At the PET-OMat-S (machine-learned potential) level, monoclinic MgPb₂SnS₄ [P2/m] shows a volume of 24.3 Å³ per atom.

At the SCAN+rVV10 level, cubic Sc₂TiAl [Fm3̄m] shows an electronic DOS in a window of about ±0.2 eV centered on the Fermi energy of 0.839 states/eV per atom, a mean magnitude of the group velocity on the Fermi surface of 2.947 10⁵ m/s, a spin polarization around the Fermi energy of 5.25 % and a highest spin moment of any atom of 1.691 μ_B.

At the HSE06+D3(BJ) level, orthorhombic CdSn₃O₄ [Amm2] (-1% equibiaxial strain in (001)) (remark: doubtful) shows a theoretical bandgap of 0.51 eV.

At the MACE-MPA-0 (machine-learned potential) level, rhombohedral Pb₃Nb₂O₈ [R3̄m] (remark: doubtful: the cell is unstable against strain in DFT) shows a C11 of 87.88 GPa, a C12 of 61.65 GPa, a C13 of 70.82 GPa, a C33 of 179.5 GPa and a C44 of -3.36 GPa.

According to r²SCAN, hexagonal Ba₃B₂Ti₃O₁₂ [P6̄2m] (+0.8% equibiaxial strain in (0001)) (remark: without LO-TO splitting) has a top zone-centre optical mode of 1309 cm-1.

According to SevenNet-l3i5 (machine-learned potential), CuY2S3 [P-3m1] has a minimum optical phonon frequency ω_min at the Γ point (imaginary modes negative) of -121.9 cm-1.

At the PET-OMat-S (machine-learned potential) level, monoclinic Rb₂HfCl₂I₄ [C2/m] (uniaxial strain ∥ [100]: +1%, transverse dimensions constant) (remark: without LO-TO splitting) shows a top zone-centre optical mode of 281 cm-1.

At the r²SCAN level, stannite Cu₂HgSiTe₄ (+3% equibiaxial strain in (110)) shows an elastic strain energy of 14.93 meV atom⁻¹ and an average of the two in-plane principal stresses (tension taken as positive) of 2.748 GPa.

At the PBEsol level, orthorhombic HfTaV₂C₄ [Cmmm] shows a volume of 10.3 Å³ per atom.

According to HSE06, orthorhombic CsLiCdTeSe [C222₁] has a frequency of the highest optical mode at Γ in the computed cell of 308.5 cm-1 and an enthalpy of mixing ΔH_mix from the I4̄m2 end members CsLiCdTe₂ and CsLiCdSe₂ of 7.827 meV atom⁻¹.

At the TASK level, tetragonal Ga₂AlBAs₄ [P4̄2m] shows a hole effective mass (harmonic mean over directions) of 0.210 m₀.

According to HSE06, Ba3Al2MoO9 [P-3m1] (at 4 GPa) has a lattice parameter a of 5.522 angstrom, a lattice parameter c of 6.789 angstrom, a mass per unit volume of 6.537 g cm⁻³, a mean nearest-neighbour (NN) spacing of 2.062 angstrom, a shortest O–neighbor distance in the first coordination shell of 1.864 angstrom and a maximum first-shell bond length around oxygen of 2.096 angstrom.

According to optB88-vdW, Ca2Ag3Ga [Cm] (remark: doubtful: it includes the strain energy of another functional's geometry) has a ΔH_f of -0.38 eV atom⁻¹.

At the r²SCAN level, Pb6S5 [C2/m] (+1% biaxial strain in the (001) plane) (remark: without LO-TO splitting) shows a top zone-centre optical mode of 225 cm-1.

According to HSE06, W5MoN6 [P-6m2] has a volume of 10.0 Å³ per atom.

According to PBEsol, B1 InN (-1.5% uniaxial deformation along [110]) has an electronic DOS in a window of about ±0.2 eV centered on the Fermi energy of 0.013 states/eV per atom, an elastic strain energy of 2.475 meV atom⁻¹ and a uniaxial stress (tension positive) of -4.269 GPa.

According to PET-OMAD-S (machine-learned potential), tetragonal TiNbGa₂ [P4/mmm] has a minimum optical phonon frequency ω_min at the Γ point (imaginary modes negative) of 155.1 cm-1.

According to HISS, tetragonal AgZn₂InS₄ [I4̄2m] has a CBM effective mass of 0.20 m₀.

At the r²SCAN level, tetragonal HfRh₂Ni [P4/mmm] shows a ΔH_f of -0.69 eV atom⁻¹.

At the MACE-MPA-0 (machine-learned potential) level, cubic NaBaSrO₆I [F4̄3m] shows a ΔH_f of -1.95 eV atom⁻¹.

According to PBEsol, trigonal Ca₂SnS₃ [P3̄m1] (remark: without LO-TO splitting) has a top zone-centre optical mode of 297 cm-1.

At the PBEsol level, tetragonal SrMgPtGe₂ [I4̄m2] (+2.25% equibiaxial strain in (001)) (remark: without LO-TO splitting) shows a top zone-centre optical mode of 280 cm-1.

According to WC, cubic ScCu₄Al [F4̄3m] (remark: without LO-TO splitting) has a top zone-centre optical mode of 361 cm-1.

According to PBE0, rhombohedral BaCa₂SeO₆ [R3̄] (+1% equibiaxial strain in (0001)) has a theoretical bandgap of 5.28 eV.

At the LDA level, rhombohedral PdPtH₆ [R3̄] (+1.6% equibiaxial strain in (101̄0)) shows a volume of 7.9 Å³ per atom.

According to r²SCAN50, orthorhombic Ga₅N₃O₃ [Pmm2] has a theoretical bandgap of 6.47 eV.

According to HSE12s, HfW5Ga2 [P-4m2] has a volume of 15.8 Å³ per atom.

According to HSE06, tetragonal Rh₅Al [P4/mmm] has a volume of 13.4 Å³ per atom.

According to r²SCAN, cubic TaZr₃C₄ [Pm3̄m] has a ΔH_f of -0.99 eV atom⁻¹.

According to r²SCAN, rhombohedral In₂Al₃AsBi₄ [R3m] (in the In₂Al₃AsSb₄ lattice) (remark: without LO-TO splitting) has a top zone-centre optical mode of 325 cm-1.

According to HSE06+D3(BJ), ZrSn2Se4Te2 [P3m1] (+0.75% biaxial strain in the (0001) plane) has a volume of 26.1 Å³ per atom.

According to PET-OMAD-S (machine-learned potential), MgGa5 [R32] has a volume of 18.0 Å³ per atom.